Computed values

We ran r2SCAN+rVV10 on a two-dimensional (2D) nanosheet of Mg$_3$Sn$_5$O$_8$ (magnesium tin oxide) (Cmm2, orthorhombic) (layer count 2) (remark: doubtful) and found that its electron affinity is 3.54 eV. When a Se-on-F substitution (Se$_{\mathrm{F}}$) in a sheet of UO$_2$F$_2$ (uranyl fluoride) (1 out of 14) is calculated with PBEsol+U (remark: doubtful: the result may have an error that comes from the set-up or the analysis), the electron affinity is 7.20 eV. When the ordered Cd$_{0.5}$Zn$_{0.5}$O(010) surface (Cmc2$_1$, orthorhombic) (12.6-Å-thick slab) is calculated with PBEsol, the electron affinity is 5.50 eV. When a (11$\bar{2}$0) slab of Nb$_3$VN$_4$ (niobium vanadium nitride) (P3m1, trigonal) (6.2-Å-thick slab) is calculated with PBEsol, the electron affinity is 4.08 eV. When a (10$\bar{1}$0) slab of BaTlSb (barium thallium antimonide) (P6$_3$mc, hexagonal) (16.7-Å-thick slab) is calculated with PBEsol, the electron affinity is 2.81 eV. When the (100) surface of Cs4RuO4 (I4/m) (17.0 Å film) is calculated with HISS (remark: not the ground state), the electron affinity is 0.88 eV. We ran HISS on the Pb$_2$S$_2$SeSn(10$\bar{1}$0) surface (P$\bar{3}$m1, trigonal) (10.9-Å-thick slab) and found that its electron affinity is 3.90 eV. When a (110) slab of In$_2$Ti$_2$O$_7$ (indium titanium oxide) (C2/m, monoclinic) (5.2-Å-thick slab) is calculated with MS-B86bl, the electron affinity is 3.75 eV.